First-principles data

| compound | space group | case | theory | remark | result |
|---|---|---|---|---|---|
| amorphous In-Ga-Zn oxide (In:Ga:Zn = 1:2:1) | - | O atom (bonded to 3 In at 2.08 to 2.15 Å), defect-free, quenched sample 6 | r²SCAN with semicore states | such values missed their lab check; a learned potential made the glass | electric quadrupole coupling constant C_Q of the O-17 nucleus 4.50 MHz |
| Si | - | Ga_Si–Au_Si center, net spin 1 μB at charge -1 and 0 μB at charge -2 | DD-r²SCAN | from an extrapolated curve; such barriers missed their lab check, and real ones can be far lower | hole capture barrier Eb (classical, CCD, initial charge state q = -2) 1.89 eV |
| surface reaction N2H4(ads) + F(ads) → NH2NH(ads) + HF(ads) on Ir(211) bearing 12.8 preadsorbed F per nm² | - | 1.09 nm² cell | harmonic transition-state theory on r²SCAN+rVV10//rev-vdW-DF2 | the same calculation in rev-vdW-DF2 missed its lab check on clean surfaces' barriers; the layer rearranges into a higher form than its reference, and a lower one may exist | base-10 logarithm of the per-site forward rate constant in s⁻¹ at 200 °C and unit coverages 6.3; base-10 logarithm of the per-site forward rate constant in s⁻¹ at 300 °C and unit coverages 7.6; base-10 logarithm of the per-site forward rate constant in s⁻¹ at 400 °C and unit coverages 8.5 |
| gaseous PCl5 | - | name: phosphorus pentachloride | G0W0@ωB97X-D3(BJ)//ωB97X-D3(BJ) | - | binding energy of occupied level 1 counted down from the HOMO, degenerate levels counted once 11.1 eV; binding energy of occupied level 2 counted down from the HOMO, degenerate levels counted once 11.8 eV; binding energy of occupied level 3 counted down from the HOMO, degenerate levels counted once 12.1 eV; binding energy of occupied level 4 counted down from the HOMO, degenerate levels counted once 12.4 eV; binding energy of occupied level 5 counted down from the HOMO, degenerate levels counted once 12.6 eV; binding energy of occupied level 6 counted down from the HOMO, degenerate levels counted once 13.5 eV |
| a bilayer of PtSSe (S-Pt-Se from the bottom) on SnS2 in AbC CaB stacking | - | sites lettered from the bottom, anions in capitals, strained to a common lattice | HSE06-D3(BJ) on r²SCAN+rVV10 geometries | not checked against measurements; sensitive to the layer spacing, which this method didn't relax | total energy referenced to the AbC AbC stacking order 149.78 meV per unit cell |
| OH-functionalized amorphous InGaZnO4 (6.9 groups/nm²) | - | reaction O-H* + ZrCl4 → O-ZrCl3* + HCl (first ligand exchange), 1.16 nm² cell | transition-state theory on RPBE//r²SCAN+rVV10 | r2SCAN+rVV10 missed its lab check on barriers; a higher saddle may lie on the way; one patch of a glass that a learned potential made; other bonds change too | log10(k/s⁻¹) from the adsorbed state at 100 °C 2.0; log10(k/s⁻¹) from the adsorbed state at 200 °C 4.4; log10(k/s⁻¹) from the adsorbed state at 300 °C 5.9; log10(k/s⁻¹) from the adsorbed state at 400 °C 7.0 |
| amorphous indium-gallium oxide (3:1 In:Ga) | - | In atom (bonded to 5 O; to 6 O without the defect; 2.37 Å from the defect) at an O vacancy (charge 0; the missing O was bonded to 3 In and 1 Ga; nearest metals In at 1.5 Å, In at 2.4 Å, Ga at 2.5 Å, In at 2.6 Å and In at 2.8 Å) | HSE06 on r²SCAN geometries | such values missed their lab check, which had only other elements; a learned potential made the glass; it may ionize in a larger cell; includes a lasting rearrangement of the glass | C_Q(¹¹⁵In) 223 MHz |
| CdTe | - | Mo_Cd, net spin 2 μB at charge +2 and 3 μB at charge +1 | HISS | such barriers missed their lab check, and real ones can be far lower | nonradiative electron capture barrier in the Marcus approximation, charge state +2 before capture 0.78 eV; hole capture barrier Eb (classical, CCD, initial charge state q = +1) 0.00 eV; non-radiative hole-capture barrier by Marcus theory, starting from charge state +1 0.00 eV |
| 4H-SiC | - | Ge_C, 4H polytype, hexagonal (h) C site, neutral | PBEsol (partly with r²SCAN force constants) + T-matrix | not checked against measurements | frequency of the lowest phonon-scattering resonance, sharp or broad, determined from scattering phase shifts 4.9 THz |
| hydroxylated HfO2(-111) of the monoclinic phase, with 2.3 terminal and 2.3 bridging OH groups per nm² | - | reaction O-H* + AsCl3 → O-AsCl2* + HCl (first ligand exchange), 1.31 nm² cell | transition-state theory on rev-vdW-DF2//r²SCAN+rVV10 | r2SCAN+rVV10 missed its lab check on barriers; the products lie above the transition state; the reference surface relaxed to a lower form; the surface rearranged as it relaxed | log10(k/s⁻¹) from the adsorbed state at 100 °C 8.2; log10(k/s⁻¹) from the adsorbed state at 200 °C 9.1; log10(k/s⁻¹) from the adsorbed state at 300 °C 9.6; log10(k/s⁻¹) from the adsorbed state at 400 °C 10.1 |
| beta-Si3N4 | #176 | Pd_Si, charge 0, spin 1, about C1 symmetry, nucleus: Pd with 4 N at 1.88 to 2.05 Å, part of the defect and with the most spin | HSE06 | transition-metal guests' couplings missed their lab check; the ground state is unsure; the orbital term is left out, and may be large | ¹⁰⁵Pd axial hyperfine constant b (with A∥ = a + 2b) 15.7 MHz |
| (Zn, Nb) co-doped SrHfO3 perovskite (1 Zn and 2 Nb on Hf sites per 8 f.u.) | - | lowest arrangement found, stress-free, space group P-1 | PBEsol | not checked against measurements | lowest Γ-point optical phonon frequency (40-atom cell, no LO-TO splitting) 63 cm⁻¹; frequency of the highest zone-center optical mode (40 atoms per cell, no LO/TO splitting) 816 cm⁻¹ |
| MoSi2 | #139 | randomly distributed Mo_Si substitutional defects, 3.2 per 100 lattice sites, or 5% of the Si sites, begun with parallel moments | PBEsol | relaxed without spin | minimum interatomic distance r_min for Mo-Mo pairs 2.28 Å; minimum Mo–Si nearest-neighbor distance 2.41 Å; minimum interatomic distance r_min for Si-Si pairs 2.50 Å |
| zircon (ZrSiO4) | - | Va_Si–P_Si center, charge 0, spin 1/2, about Cs symmetry, nucleus: Si with 4 O at 1.62 to 1.64 Å, 4.32 Å from the atom with the most spin, mean of 2 alike | r²SCAN on HSE06 geometries | - | Voronoi spin population of the atom 0.000 electrons |
| GaSb | - | Be_Ga, charge -1, Td symmetry, local vibrational mode: the only one, 3-fold degenerate | HSE06 at r²SCAN's lattice | - | harmonic wavenumber for a supercell of 64 lattice sites with single-k-point sampling 430 cm⁻¹ |
| single Sn adatom on monolayer WSe2 | - | - | r²SCAN+rVV10 | this method missed its lab check on barriers | activation energy for adatom hopping along the easiest direction 0.339 eV |
| TaB2 | #191 | Pd_i | optB86b-vdW on r²SCAN geometries | not checked against measurements; it pushes an atom of B off its site | solution energy of Pd relative to bulk Pd 6.49 eV |
| RhSi | #62 | vacancy-assisted Ta migration, on Rh's site, paired with a vacancy of Rh, axes b < a < c | optB86b-vdW on r²SCAN geometries | not checked against measurements; may not be converged with the cell's size | solute–vacancy binding energy (positive = attractive) 0.29 eV |
| 8-formula-unit CaTiO3 perovskite supercell with 1 Sr substituted for Ca and 1 Zr for Ti | - | one quasi-random cell, stress-free, space group P1, pseudocubic axes a ≤ b ≤ c, single domain at 0 K and fixed strain | r²SCAN+rVV10 with PBEsol's Born charges and ε∞ | this method missed its lab check; the perovskite cell's tilts and polarity may come from its cation order; the cell is polar, so this may be a frozen ferroelectric's response; r2SCAN+rVV10 overestimates undoped CaTiO3's permittivity | dielectric constant along a between fields of ±1 MV/cm 169; induced polarization along the a axis at 1 MV/cm for the stiffer field polarity 14.32 μC/cm2; energy storage density at 1 MV/cm along the a axis, in the stiffer sense 5.38 J/cm³; induced polarization along the a axis at 1 MV/cm for the softer field polarity 15.42 μC/cm2; dielectric energy density under 1 MV/cm applied in the more polarizable sense along a 4.68 J/cm³ |
| isolated THF adduct TiCl4(thf) with one Cl atom split off to give TiCl3(thf) | - | thf: tetrahydrofuran | PBE0-D3(BJ)//ωB97X-D3(BJ) | not checked against measurements | dissociation energy at 0 K 3.05 eV |
| TaTiN2 | #141 | diffusion of interstitial Sn, an ordered alloy | PBEsol on r²SCAN geometries | not checked against measurements | migration energy along [100] 1.68 eV; activation energy for migration in three dimensions 1.91 eV; solution energy at the highest saddle point, relative to bulk Sn 15.01 eV; energy of the true interstitial relative to the lowest-energy configuration, in which it occupies a host site 0.38 eV; activation energy for migration as a true interstitial, with no stop on a host atom's site 1.83 eV |
| reaction Co(CH2CHCH2)(CO)3(g) + 6 H2O(g) → Co(cr) + 3 CO2(g) + 3 CO(g) + 17/2 H2(g) | - | - | optB88-vdW//rev-vdW-DF2 | this method missed its lab check, putting depositions too far uphill | ZPE-uncorrected reaction energy (electronic energies only) 4.78 eV; free energy of reaction, ΔGr, at 200 °C and a partial pressure of 1 bar for each gas -1.03 eV; free energy of reaction, ΔGr, at 300 °C and a partial pressure of 1 bar for each gas -1.89 eV; free energy of reaction, ΔGr, at 400 °C and a partial pressure of 1 bar for each gas -2.78 eV |
| ZrSi2 | Cmcm | P migration by the interstitial mechanism, at rest P takes a site of Si and pushes that atom out | r²SCAN+rVV10 on rescaled r²SCAN geometries | not checked against measurements; a lower path may have been missed | 3D migration energy barrier Em without zero-point correction 2.72 eV; migration energy Em for three-dimensional diffusion including r2SCAN ZPE 2.73 eV |
| NiCp2 adsorbed on bare Rh(111) | - | coverage 1.01 per nm², intact | r²SCAN+rVV10 | partly dissociated, with a bond stretched by over 18% | net QTAIM charge of the adsorbate -0.29 e; absolute Hirshfeld spin moment of the adsorbate 0.85 μB |
| the aqueous cleavage of the Si-Si bond of Si(OH)3-SiH2F (a cluster model of silicon) by HF2⁻ | - | 3 further explicit waters, etchant at 1 mol/L, associative path | PBE0-D3(BJ)/SMD//B3LYP-D4 | this method missed its lab check; the change with temperature is unreliable | per-bond log10 TST rate (rate in s⁻¹) for 1 M etchant at T = 80 °C 2.0 |
| reaction Pt(CH2)(CH3)2(Cp)* → Pt(CH3)2(Cp)* + CH2* on Pt(111) | - | - | harmonic transition-state theory on optB88-vdW//rev-vdW-DF2 | the same calculation in rev-vdW-DF2 missed its lab check on barriers; an adsorbate's ring lies on the surface, and has nearly left its metal | decadic logarithm of the forward rate coefficient in s⁻¹ at 200 °C 10.1; decadic logarithm of the forward rate coefficient in s⁻¹ at 300 °C 10.6; decadic logarithm of the forward rate coefficient in s⁻¹ at 400 °C 11.0; log10 of the reverse rate coefficient in s⁻¹ per surface site at 300 °C, for unit coverages of the reacting species 6.2 |
| the gas-phase dissociation CrO2(OEt)2⁻ → CrO2(OEt)⁻ + OEt | - | - | ωB97M-V//ωB97X-D3(BJ) | not checked against measurements; the double hybrid and the other functionals disagree; a structure keeps a stray imaginary mode | energy change on dissociation at 0 K 2.91 eV |
| MoC | #187 | vacancy-assisted Os migration, on C's site, paired with a vacancy of C | RPBE on r²SCAN geometries | not checked against measurements; activation energies built on it missed their lab check | barrier to migration parallel to the (001) plane 2.93 eV; upper bound on the migration barrier for three-dimensional diffusion 4.17 eV; E_saddle,max (solute hops) − E_min (solute–vacancy pair) 2.93 eV |
| gaseous Hf(NHSiH2NHSiH2(cyclo[CHCHCHCHCH]))(N(CH3)2)3 | - | - | ωB97X-D3(BJ) | - | electric dipole moment 1.06 D |
| surface-fluorinated β-Ga2O3(010), 11.6 F nm⁻² | - | ligand transfer F* + SiF3Cl → Cl* + SiF4, which hands Cl to a top Ga atom (originally bonded to 3 F and 2 O), 1.37 nm² cell | rev-vdW-DF2//r²SCAN+rVV10 | r2SCAN+rVV10 missed its lab check on barriers; the barrier may be largely the molecule's release from another site; the surface is metastable, as it has a lower form | activation energy Ea, referenced to the adsorbed state 0.45 eV; energy of the transition state relative to the isolated reactants -0.12 eV; reverse reaction barrier with the products still adsorbed 0.22 eV |
| gas-phase oxidative addition Pt(acac)2 + CH4 → PtH(acac)2(CH3) | - | acac: acetylacetonate | ωB97M-V//ωB97X-D3(BJ) | this method missed its lab check on transition metals' reaction enthalpies | molar reaction enthalpy ΔrH at T = 298 K 66.6 kJ/mol; Gibbs free energy of reaction at 100 °C and 1 bar 112.0 kJ/mol; Gibbs free energy of reaction at 200 °C and 1 bar 124.7 kJ/mol; Gibbs free energy of reaction at 300 °C and 1 bar 137.3 kJ/mol; Gibbs free energy of reaction at 400 °C and 1 bar 149.7 kJ/mol |
| vacant O site near the junction of HfSiO4 with the (001) surface of Si | - | 2.7 Å into the amorphous HfSiO4 from interface 1, the upper (001) face of Si against HfSiO4, total charge 0, reaction: the O vacancy + H2 → 2 H on its cations | RPBE + transition-state theory with a kT/h prefactor | one path at one site in one model; the end differs between HSE06 and r2SCAN; not checked against measurements | log10 of the ZPE-corrected reverse rate constant in s⁻¹ at 125 °C 1.7; log10 of the ZPE-corrected reverse rate constant in s⁻¹ at 400 °C 6.5 |